DFT results

bare (0001) surface of α-Al₂O₃, reaction Al* + 3 HCl(g) + 2 pyridine(g) → Al vacancy holding 3 H + AlCl3(py)2(g) (py = pyridine) at a top Al atom (originally bonded to 3 O), 1.37 nm² supercell | RPBE//r²SCAN+rVV10 (remark: not checked against measurements) | total reaction energy per atom removed: -2.76 eV
AlF₃ in its bulk form (R-3c), etch reaction AlF3(s) + 2 CH3SH(g) → AlF(SCH3)2(g) + 2 HF(g) | r²SCAN+rVV10 | total reaction energy per atom removed: 4.92 eV